{"formula": "rhombohedral Ac1 H1 O1 (10-10) surface", "sg": "R-3m, #166", "case": "6.0 Å thick film", "xc": "GGA-PBEsol", "ionization potential [eV]": 3.88}
{"formula": "Al1 In1 S3", "case": "point defect Se_S (site 1 of 3) in a sheet, substitution level 1/24", "xc": "LDA", "ionization potential [eV]": 6.92}
{"formula": "monoclinic F2 H3 K5 (010) surface", "sg": "C2/m, #12", "case": "7.7 Å thick film", "xc": "GGA-PBEsol", "ionization potential [eV]": 3.43}
{"formula": "InGaB2As4", "sg": "P1", "case": "(010) surface, 7.4 Å film", "xc": "HISS", "ionization potential [eV]": 5.64}
{"formula": "Al1 Cl1 O1", "case": "point defect v_Cl× in a sheet, 24-atom supercell", "xc": "LDA", "remark": "doubtful", "ionization potential [eV]": 5.74}
{"formula": "monoclinic Hf2 Pt1 Se4 Te2", "sg": "Cm, #8", "case": "nanosheet, 1L", "xc": "SCAN", "remark": "doubtful", "ionization potential [eV]": 4.88}
{"formula": "monoclinic Ni5 O8 (100) surface", "sg": "C2/m, #12", "case": "9.0 Å thick film", "xc": "vdW-DF2", "remark": "not the ground state", "ionization potential [eV]": 5.39}
{"formula": "orthorhombic O3 Si1 Sr1 (010) surface", "sg": "Pna2_1, #33", "case": "22.5 Å thick film", "xc": "HSE12s", "ionization potential [eV]": 6.78}
{"formula": "triclinic I2 Pd1 Se6", "sg": "P-1, #2", "case": "nanosheet, 1L", "xc": "HSE06+D3", "ionization potential [eV]": 6.37}
{"formula": "monoclinic Bi5 Sb7 (010) surface", "sg": "Cm, #8", "case": "13.2 Å thick film", "xc": "r²SCAN", "remark": "doubtful: the cells may differ in a second way, such as a distortion that only some of them made, so their differences needn't come from the stated change", "ionization potential [eV]": 4.41}
{"formula": "orthorhombic Ga1 In2 N5 Sc2 (010) surface", "sg": "Immm, #71", "case": "6.8 Å thick film", "xc": "optB88-vdW", "ionization potential [eV]": 4.44}
{"formula": "trigonal Ba1 Sb2 Zn2 (11-20) surface", "sg": "P-3m1, #164", "case": "9.1 Å thick film", "xc": "GGA-PBEsol", "ionization potential [eV]": 3.57}
{"formula": "rhombohedral Cl1 Cs1 O3 (11-20) surface", "sg": "R3m, #160", "case": "12.7 Å thick film", "xc": "GGA-PBEsol", "ionization potential [eV]": 6.42}
{"formula": "orthorhombic As1 Ca1 Mg1 Sb1 Sr1 (100) surface", "sg": "Cmc2_1, #36", "case": "6.7 Å thick film", "xc": "HLE16", "ionization potential [eV]": 4.11}
{"formula": "trigonal As1 Ga6 P5 (10-10) surface", "sg": "P31m, #157", "case": "11.6 Å thick film", "xc": "GGA-PBEsol", "ionization potential [eV]": 5.33}
{"formula": "monoclinic Ge1 S1 Se1 Sn1", "sg": "P2_1/m, #11", "case": "nanosheet, 1L", "xc": "rev-vdW-DF2", "ionization potential [eV]": 4.95}
{"formula": "orthorhombic Pd1 Rb2 Se2 (100) surface", "sg": "Immm, #71", "case": "7.6 Å thick film", "xc": "GGA-PBEsol", "ionization potential [eV]": 2.86}
{"formula": "tetragonal Cd2 Se5 Zn3 (100) surface", "sg": "I-4m2, #119", "case": "4.1 Å thick film", "xc": "r²SCAN+D3(BJ)-ATM", "ionization potential [eV]": 5.88}
{"formula": "cubic Al1 H6 Li1 Rb2 (110) surface", "sg": "Fm-3m, #225", "case": "5.6 Å thick film", "xc": "TM", "ionization potential [eV]": 4.16}
{"formula": "Ca1 P1 S3", "case": "point defect S_P× in a sheet, 40-atom supercell", "xc": "r²SCAN+D3(BJ)-ATM", "remark": "doubtful", "ionization potential [eV]": 5.54}
{"formula": "BeGeN2", "case": "(110) film, about 7 Å thick (on the ordered crystal's own axes)", "xc": "r²SCAN", "ionization potential [eV]": 6.07}
{"formula": "Mg5SSe4", "sg": "Immm", "case": "(010) surface, 10.8 Å film", "xc": "vdW-DF", "ionization potential [eV]": 5.19}
{"formula": "monoclinic Ge1 Si1 (010) surface", "sg": "Cm, #8", "case": "5.9 Å film with H-terminated surfaces", "xc": "LDA", "ionization potential [eV]": 4.70}
{"formula": "Cs2GeI4", "sg": "I4/mmm", "case": "(100) surface, 8.7 Å film", "xc": "GGA-PBEsol", "ionization potential [eV]": 4.66}
{"formula": "monoclinic Cu1 O4 S1", "sg": "P2_1/m, #11", "case": "nanosheet, number of layers: 3", "xc": "r²SCAN+D3(BJ)", "remark": "not the ground state", "ionization potential [eV]": 7.72}
{"formula": "Hf2 Pt1 Se3 Te3", "case": "nanosheet", "xc": "r²SCAN", "ionization potential [eV]": 5.11}
{"formula": "monoclinic Ag1 F2 Na1 (100) surface", "sg": "C2/m, #12", "case": "10.9 Å thick film", "xc": "HSEsol", "ionization potential [eV]": 6.90}
{"formula": "trigonal O6 Sr1 Ta2 (10-11) surface", "sg": "P-31m, #162", "case": "10.4 Å thick film", "xc": "GGA-PBEsol", "ionization potential [eV]": 7.18}
{"formula": "trigonal Ge1 P1", "sg": "P-3m1, #164", "case": "nanosheet, 1L", "xc": "LDA", "ionization potential [eV]": 6.02}
{"formula": "trigonal In1 O3 Si1 (11-20) surface", "sg": "P-31m, #162", "case": "7.1 Å thick film", "xc": "HSE", "ionization potential [eV]": 7.95}
{"formula": "rhombohedral Al2 Ga3 P3 Sb2 (11-20) surface", "sg": "R3m, #160", "case": "4.0 Å thick film", "xc": "GGA-PBEsol", "ionization potential [eV]": 5.40}
{"formula": "tetragonal Hg2 Mg1 Te5 Zn2 (100) surface", "sg": "I-4m2, #119", "case": "8.9 Å thick film", "xc": "HSE", "ionization potential [eV]": 5.53}